Simulation summary

1. Fr$_2$Cu$_3$SnF$_{12}$ (R-3m, rhombohedral): HSE computed minimum direct band gap 4.67 eV, computed SOC-corrected band gap 4.65 eV
2. C$_4$H$_{14}$F$_5$InN$_2$ (Ibam, orthorhombic): r²SCAN+rVV10 K/G 2.50, longitudinal sound velocity v$_L$ 4.68 km/s, transverse wave speed c$_T$ 2.39 km/s, average elastic wave velocity v$_m$ 2.68 km/s, Debye characteristic temperature 394 K, κ$_L$,min 1.3 W/m-K
3. Ba5P8 (C2/m): r²SCAN+rVV10 computed minimum direct band gap 1.22 eV
4. Li$_6$Au$_5$Cd (Immm, orthorhombic): r²SCAN ħω_p (intraband, unscreened) 7.07 eV, minimum unscreened plasma energy over polarizations 6.65 eV, lowest bulk plasmon energy 7.46 eV, quasi-static Q$_{LSPR}$ (−ε$_1$/ε$_2$) at 633 nm 1.3, solar absorptance α$_s$ (opaque) 20 %, luminous transmittance T$_{lum}$ for a 10 nm thin film 24 %
5. Pd$_2$Pt$_4$In$_2$B (I4/mmm, tetragonal): r²SCAN DOS at E$_F$ with SOC 0.29 per eV per atom
6. Sc$_2$Zr$_3$In$_3$ (Pmmm, orthorhombic): r²SCAN average volume per atom 22.4 Å³ per atom
7. SrYPd$_2$P$_2$ (P-3m1, trigonal): r²SCAN bulk modulus 98 GPa
8. MgAu2F12 (C2/c): r²SCAN band-gap shift per unit pressure -1.5 meV/GPa, computed band-gap deformation potential dE_g/d ln V 0.04 eV, computed dE_g^dir/d ln V 0.04 eV, bulk modulus under hydrostatic loading 28.1 GPa
9. Y$_2$Sc$_2$Ga$_2$O (I4/mmm, tetragonal): r²SCAN average volume per atom 20.3 Å³ per atom
10. HNO$_3$ (P2$_1$/c, monoclinic): r²SCAN+rVV10 average N Bader charge 0.91 e, average H Bader charge 0.66 e, average O Bader charge -0.52 e
11. CaY$_3$S$_4$ (I4/mmm, tetragonal): r²SCAN single-crystal elastic constant C11 217 GPa, single-crystal elastic constant C12 29.7 GPa, single-crystal elastic constant C13 24.4 GPa, single-crystal elastic constant C33 221 GPa, single-crystal elastic constant C44 36.0 GPa, single-crystal elastic constant C66 34.3 GPa
12. BaLaCrTiO$_6$ (Pmma, orthorhombic): r²SCAN+U m$_e$* 1.80 mₑ
13. tetragonal Cl<sub>4</sub>F<sub>2</sub>K<sub>2</sub>Pt (I4/mmm): r²SCAN shifted to the HSE06 gap E$_{onset}$ (direct absorption, α = 1/μm) 4.06 eV, computed absorption edge offset above E$_g$ 0.72 eV, E$_{onset}$ (direct absorption, α = 10/μm) 4.56 eV, α$_{direct}$ at λ = 589 nm 0.00 per μm, theoretical maximum power conversion efficiency of a 0.5 μm thick solar cell from direct absorption 0.4 %
14. W$_2$Ru$_3$Os$_3$ (Pm, monoclinic): r²SCAN orbital-resolved DOS at E$_F$ for W 5d (eV⁻¹ per W atom) 0.49, orbital-resolved DOS at E$_F$ for Ru 4d (eV⁻¹ per Ru atom) 0.95, orbital-resolved DOS at E$_F$ for Os 5d (eV⁻¹ per Os atom) 0.84
15. YPd3Sb2 (C2/m): r²SCAN product of resistivity and electron mean free path along the least favourable axis 55.8 ×10⁻¹⁶ Ω m²
16. NbOCl$_3$ (P4$_2$/mnm, tetragonal): r²SCAN+rVV10 Nb-site V$_{zz}$ -23.7 ×10²¹ V/m², EFG asymmetry parameter η at the Nb site 0.16, Nb NQCC (absolute value) 183 MHz, position of the highest-frequency peak in the niobium NQR spectrum 30.5 MHz, O-site V$_{zz}$ -0.67 ×10²¹ V/m², EFG asymmetry parameter η at the O site 0.45